Calculated properties

formula & space group & case & theory & remark & result \\
\hline
Fe$_4$Co$_2$PtNi$_9$ intermetallic & Pmmm & Ga on the Ni site (site 2 of 5), 5.56% Ga-doped & PBEsol & - & electronic DOS in a window of about ±0.4 eV centered on the Fermi energy 0.862 states/eV per atom; electron spin polarization in an energy window around E$_F$ -52.70 %; net spin magnetic moment per cell 39.81 μB; largest atomic spin magnetic moment 2.896 μB \\
tantalum molybdenum vanadium sulfide (Ta$_2$MoVS$_8$) & Pmm2 & neutral S-on-Ta antisite defect (site 1 of 2), supercell of 24 atoms & r2SCAN & - & electronic DOS in a window of about ±0.4 eV centered on the Fermi energy 0.298 states/eV per atom; electron spin polarization in an energy window around E$_F$ -16.14 %; net spin magnetic moment per cell 4.221 μB; largest atomic spin magnetic moment 1.299 μB \\
NiCuAl4 & P-3m1 & neutral Cu vacancy, 24-atom cell, from the pure elements & PBEsol & - & formation enthalpy 1.0 eV \\
S$_4$Se$_2$Sn$_3$ & C2/m & - & rev-vdW-DF2 & - & cell volume per atom 24 A^3/atom \\
(10-11)-oriented hexagonal diamond silicon surface & - & 13.2-Å-thick slab passivated with hydrogen & r2SCAN & - & IP 4.7 eV \\
Nb2Sn & I4/mmm & - & PBEsol & without LO-TO splitting & highest-frequency Γ mode without LO–TO splitting 214 cm⁻¹ \\
Ca2Cu4Ga3Si & P-4m2 & - & PBEsol & - & ΔH$_f$ -0.3 eV atom⁻¹ \\
YCo$_2$Ga$_2$ intermetallic & I4/mmm & (100) slab, 8.0-Å-thick slab & PBEsol & - & avg. NN distance r$_{NN}$ 2.433 Å; height difference between the highest and lowest nuclei in the film 6.941 Å; shortest nearest-neighbor distance 2.333 Å \\
TaWMo & - & (100) film, about 13 Å thick, with Co for the outermost Mo & r2SCAN & - & work function Φ 3.9 eV \\
Ag5Sn2 & P-1 & Au substituting for Ag (next to 8 Ag and 4 Sn), 1 in 20 & GAM & - & electronic DOS in a window of about ±0.4 eV centered on the Fermi energy 0.304 states/eV per atom \\
(11-20)-oriented C$_2$N$_2$NbZr$_3$ surface & P-6m2 & 4.8-Å-thick slab & PBEsol & - & surface energy σ 3.1 J m-2 \\
Co$_2$NiCu$_2$ intermetallic & I4mm & - & vdW-DF-cx & - & magnetic moment 0.8 μB per atom \\
AsC$_2$SiTi$_4$ & P-6m2 & - & SevenNet-l3i5 (machine-learned potential) & - & elastic constant C$_{44}$ 77.95 GPa; ν$_H$ 0.281; longitudinal sound velocity v$_l$ (polycrystalline) 6.821 km/s; isotropic aggregate V$_S$ 3.762 km/s; elastic Debye temperature θ$_D$ 529.0 K \\
C$_2$Ge$_5$Si & Pm & - & BEEF-vdW & - & cell volume per atom 17 A^3/atom \\
cesium potassium iridium fluoride (Cs$_2$KIrF$_6$) & Fm-3m & - & BLYP & - & ΔH$_f$ -2.6 eV atom⁻¹ \\
AlGa$_3$P$_3$Sb & Amm2 & neutral Ga-on-Al antisite defect, pure-element reservoirs, 32-atom supercell & PBEsol & - & formation enthalpy 0.1 eV \\